At the DFT-HSE06 level, rhombohedral ordered In0.25Ga0.75P [R3m, No. 160] (cell parameters taken from InGa3As4) shows a calculated smallest valence-to-conduction band gap at the same k-point of 1.226 eV. At the WC level, NaN3 [R-3m] (started as R3m) shows a ΔE_f of -0.13 eV atom⁻¹. In experiments on NaN3 (R-3m), the formation enthalpy is 22 kJ/mol (298 K).